Calculated properties

With r2SCAN + Kubo-Greenwood on PBEsol geometries, we obtain for randomly placed V atoms on Ru sites in ruthenium metal in P63/mmc, no. 194 (3.1 per 100 lattice sites, atoms at rest, averaged over directions) a ρ0 of 6.7 μΩ-cm and a residual electrical resistivity normalized by defect concentration of 2.1 μΩ cm per % of sites.
Calculations on randomly placed Cu atoms on Ta sites in Ta in Im-3m (12.0 per 100 lattice sites, atoms at rest, averaged over directions) with PBEsol + Kubo-Greenwood yield a ρ0 of 53.1 μΩ-cm and a residual electrical resistivity normalized by defect concentration of 4.4 μΩ cm per % of sites.
With PBEsol + Kubo-Greenwood, we obtain for randomly placed W atoms on Ni sites in NiSi2 in Fm-3m (2.9 per 100 lattice sites, or 9% of the Ni sites, atoms at rest, averaged over directions) a ρ0 of 64.3 μΩ-cm and a residual electrical resistivity normalized by defect concentration of 22 μΩ cm per % of sites.
With r2SCAN + Kubo-Greenwood on PBEsol geometries, we obtain for randomly placed Hf atoms on Al sites in aluminium in Fm-3m, no. 225 (2.9 per 100 lattice sites, atoms at rest, averaged over directions) a ρ0 of 13.4 μΩ-cm and a residual electrical resistivity normalized by defect concentration of 4.6 μΩ cm per % of sites.
With r2SCAN + Kubo-Greenwood on PBEsol geometries, we obtain for amorphous Ru30Ta45C25 (a-Ru30Ta45C25) (melt-quenched, atoms at rest) (remark: this method missed its lab check on glasses; a learned potential made the glass) a ρ_res of 188 μΩ-cm.
With r2SCAN + Kubo-Greenwood on PBEsol geometries, we obtain for amorphous Ru24W36N40 (a-Ru24W36N40) (melt-quenched, atoms at rest) (remark: this method missed its lab check on glasses; a learned potential made the glass) a ρ_res of 238 μΩ-cm.
Calculations on randomly placed Ni vacancies in Ni3Al in Pm-3m (2.9 per 100 lattice sites, or 4% of the Ni sites, begun with parallel moments, atoms at rest, averaged over directions, two spin channels in parallel) with PBEsol + Kubo-Greenwood (remark: the extrapolation to zero broadening is over 20% unsure; spin mixing could raise it; spin-orbit coupling, which is left out, would probably raise it; any ferromagnetism of this host is weak, and may not be real) yield a ρ0 of 23.4 μΩ-cm and a residual electrical resistivity normalized by defect concentration of 8.1 μΩ cm per % of sites.
Calculations on randomly placed Ar atoms on Al sites in nickel monoaluminide in Pm-3m, no. 221 (6.1 per 100 lattice sites, or 12% of the Al sites, atoms at rest, averaged over directions) with PBEsol + Kubo-Greenwood (remark: the lattice partly rebuilt itself on relaxing; a cell changed shape, which a film might not allow) yield a ρ0 of 71.9 μΩ-cm and a residual electrical resistivity normalized by defect concentration of 12 μΩ cm per % of sites.
Calculations on randomly placed Sb atoms on Ir sites in iridium in Fm-3m, no. 225 (2.9 per 100 lattice sites, atoms at rest, averaged over directions) with PBEsol + Kubo-Greenwood yield a ρ0 of 13.3 μΩ-cm and a residual electrical resistivity normalized by defect concentration of 4.6 μΩ cm per % of sites.
With PBEsol + Kubo-Greenwood, we obtain for randomly placed Nb atoms on W sites in wolfram in Im-3m, no. 229 (25.0 per 100 lattice sites, atoms at rest, averaged over directions) (remark: spin-orbit coupling, which is left out, would probably raise it) a ρ0 of 5.3 μΩ-cm and a residual electrical resistivity normalized by defect concentration of 0.21 μΩ cm per % of sites.
With LDA + Kubo-Greenwood on PBEsol geometries, we obtain for randomly placed Zr atoms on Sc sites in Al3Sc in Pm-3m (2.9 per 100 lattice sites, or 12% of the Sc sites, atoms at rest, averaged over directions) (remark: over 15% unsure, as the sampled cells differ; the extrapolation to zero broadening is over 20% unsure) a ρ0 of 4.3 μΩ-cm and a residual electrical resistivity normalized by defect concentration of 1.5 μΩ cm per % of sites.
With r2SCAN + Kubo-Greenwood on PBEsol geometries, we obtain for randomly placed Ir atoms on Co sites in cobalt disilicide in Fm-3m, no. 225 (2.9 per 100 lattice sites, or 9% of the Co sites, atoms at rest, averaged over directions) (remark: the extrapolation to zero broadening is over 20% unsure) a ρ0 of 7.3 μΩ-cm and a residual electrical resistivity normalized by defect concentration of 2.5 μΩ cm per % of sites.